cubic BN (F4̄3m), C–vacancy defect pair (CN–VN), net charge +1, electron spin 1/2, roughly Cs local symmetry / r²SCAN on HSE06 geometries / summed spin population Σρ(B) 0.80 electrons / summed spin population Σρ(C) 0.03 electrons / summed spin population Σρ(N) 0.16 electrons